Ge$_{2}$S$_{3}$ (Pnma, #62)
functional: PBEsol, with the gap widened to HSE06's
optical dielectric constant ε$_{∞}$ with the gap opened to match HSE06: 9.3
ε$_{static}$ (E$_{g}$ widened to the HSE06 value): 17.9

BaBS$_{3}$ (P1, #1), (111) surface plane
functional: r2SCAN
remark: may be polar
surface energy: 0.39 J/m2

Ag$_{2}$BeGeO$_{4}$ (I$\bar{4}$, #82)
functional: strained cells' stresses (r2SCAN)
AMSET input longitudinal modulus: 173 GPa

YUB8 (Cmmm)
functional: r2SCAN, for the best-conducting or the mean polarisation
remark: above a zero of ε1 at 0.39 eV that is too damped to count
first plasmon energy E$_{p}$ (best-conducting or mean polarisation): 18.66 eV

Y$_{3}$GaTe$_{2}$ (yttrium gallium telluride) (Immm, #71)
functional: r2SCAN
ρ: 5.76 g/cm³
decomposition energy ΔE$_{d}$ (compound minus competing phases): 19 meV per atom
cohesive energy: 4.61 eV per atom
D(E$_{F}$): 0.26 per eV per atom

K$_{2}$VTe$_{3}$O$_{12}$ (R$\bar{3}$m, #166)
functional: r2SCAN, with HSE06's ε∞
ε(0): 25.5

intermetallic Ca$_{3}$MgAl$_{8}$ (R3m, #160)
functional: r2SCAN
cell volume per atom: 20.5 Å³ per atom

B-type Lu$_{2}$O$_{3}$, (20$\bar{1}$) surface plane
functional: r2SCAN
valence band maximum below the vacuum level: 6.51 eV

chalcopyrite CdGeAs$_{2}$, temperature: 300
functional: Boltzmann equation in the hybrid HSE06
remark: k-mesh untested
average κ$_{L}$ at 300 K (HSE06, BTE): 7.92 W/m·K
smallest eigenvalue of κ$_{lat}$ (HSE06, phonon BTE, T = 300 K): 7.88 W/m·K
κ$_{L}$ anisotropy (max/min) at 300 K from the HSE06 phonon BTE: 1.02
expt.: thermal conductivity 4.2 W/(m K) (298 K)

orthorhombic SnSe (Pnma, #62)
functional: Meep, on r2SCAN+rVV10 with the gap of HSE06
193 nm extinction ratio as a wire-grid polarizer: 14.5 dB
wire-grid polarizer transmittance at 193 nm: 31 %

Ti$_{6}$SiN$_{4}$ (Cmcm, #63), (130) surface plane
functional: r2SCAN
work function Φ: 3.51 eV

TlAc$_{3}$O$_{6}$ (thallium actinium oxide) (Cmc2$_{1}$, #36)
functional: HSE06
cell volume per atom: 18.2 Å³ per atom

Mo3CoB3 (Cmcm)
functional: r2SCAN
net magnetic moment μ: 0.00 μB/atom

PaCl$_{5}$ (protactinium chloride) (C2/c, #15), (110) surface plane
functional: r2SCAN+rVV10
valence band maximum below the vacuum level: 8.35 eV

rock-salt YAs (Fm$\bar{3}$m, #225)
functional: r2SCAN
r2SCAN electron-phonon resistivity at 300 K in the lowest-resistivity direction, including any SOC correction: 38.22 μΩ·cm

rock-salt CaTe, (100) surface plane
functional: r2SCAN+rVV10
valence band maximum below the vacuum level: 4.87 eV

ZnPdF6 (R-3)
functional: strained cells' levels (r2SCAN, without spin-orbit coupling)
conduction-band deformation potential: 2.4 eV

orthorhombic LaGaO$_{3}$
functional: DD-RSH-CAM with spin-orbit coupling
calculated band-gap energy: 6.47 eV
expt.: band gap 4.4 eV (orthorhombic perovskite)

La$_{5}$Si$_{3}$N$_{9}$ (Cmce, #64)
functional: HSE06
calculated E$_{g}$^dir: 2.92 eV
calculated band gap with SOC: 2.92 eV

SrZnSb$_{2}$ (strontium zinc antimonide) (Pnma, #62)
functional: Meep, on r2SCAN+rVV10
193 nm extinction ratio as a wire-grid polarizer: 9.7 dB
wire-grid polarizer transmittance at 193 nm: 27 %

MgCd4Te5 (I-4m2)
functional: HSEsol
calculated E$_{g}$^dir: 1.80 eV
calculated band gap with SOC: 1.50 eV
ρ: 5.46 g/cm³
decomposition energy ΔE$_{d}$ (compound minus competing phases): 1 meV per atom

SnSi$_{2}$O$_{6}$ (C2/c, #15)
functional: DD-r2SCANH with spin-orbit coupling
calculated band-gap energy: 7.40 eV

intermetallic CoIr (P$\bar{6}$m2, #187)
functional: r2SCAN
G-modulus: 147 GPa
elastic modulus: 376 GPa

CaLa2Te4 (I-42d), (211) surface
functional: r2SCAN+rVV10
remark: perhaps lowered by a distortion
surface energy: 0.64 J/m2

CaGeN$_{2}$ (I$\bar{4}$2d, #122)
functional: r2SCAN
G-modulus: 55 GPa
elastic modulus: 144 GPa

BiSc3Te2 (Immm)
functional: r2SCAN+rVV10
cell volume per atom: 25.8 Å³ per atom

LiNb$_{10}$O$_{18}$ (lithium niobium oxide) (P2$_{1}$/c, #14)
functional: r2SCANh
net magnetic moment μ: 0.03 μB/atom

CdInPS (R3m), (11-20) surface
functional: r2SCAN+rVV10
valence band maximum below the vacuum level: 5.78 eV

CaNi2Ge2 (I4/mmm), (103) surface, no spin
functional: PBEsol
surface energy: 1.12 J/m2

intermetallic In$_{4}$SnBi$_{4}$ (I4/m, #87)
functional: r2SCAN+rVV10, from the optical spectrum
plasma frequency of the conduction electrons: 6.25 eV

pyrite-type MgSe2 (Pa-3)
functional: strained cells' levels (r2SCAN, without spin-orbit coupling)
DP constant for holes: 1.4 eV

MgCd2S3 (Cmc21)
functional: r2SCANh
calculated band-gap energy: 3.01 eV